Computed values

When the gas-phase oxidative addition RuCl4 + HCl → RuHCl5 is calculated with ωB97X-D3(BJ) (remark: a ground state's spin is unsure), the net charge on the Ru atom in reactant 1 by Hirshfeld partitioning is 0.51 e.
When the formation of Ru(OH)(SH)F4 from RuOF4 and H2S via gas-phase addition is calculated with ωB97X-D3(BJ), the net charge on the Ru atom in reactant 1 by Hirshfeld partitioning is 1.00 e, the R_H–S (reacting bond in reactant 2) is 1.34 Å and the Mayer bond order (MBO) of the reactive H–S bond in the second reactant is 0.99.